With DFT (r2SCAN), we obtain for GdAl$_{23}$Ge$_6$O$_{48}$ (space group Pm, #6) a shear modulus G of 103 GPa and a modulus of elasticity of 262 GPa.